Computed values

* lithium palladium sulfide (LiPdS) in Cmme: r2SCAN volume 16.8 A^3/atom
* calcium manganese nickel silicide (Ca2Mn2NiSi3) in P4/nmm: r2SCAN volume 17.9 A^3/atom
* K-Dy-Pt compound KDyPt4 in F-43m: PBE volume 19.3 A^3/atom
* K2NbI4F2 in I4/mmm: r2SCAN+rVV10 volume 32.8 A^3/atom
* hafnium tantalum tungsten carbide (Hf2TaW2C5) in I4/mmm: r2SCAN volume 11.3 A^3/atom
* hafnium tantalum carbide (HfTaC2) in R-3m: PBEsol volume 11.5 A^3/atom
* Cs3Mn4P3Cl2 in P4/mmm: r2SCAN volume 26.1 A^3/atom
* cobalt tungsten nitride (CoWN2) in P63mc: r2SCAN volume 10.3 A^3/atom
* cadmium chromium rhodium telluride (Cd2Cr3RhTe8) in C2/c: r2SCAN volume 27.9 A^3/atom
* RbAlS2 in I-4: r2SCAN+rVV10 volume 25.3 A^3/atom
* infinite-layer EuNiO2: r2SCAN volume 12.2 A^3/atom
* Ta3PdH3 in Pmma: PBE volume 10.8 A^3/atom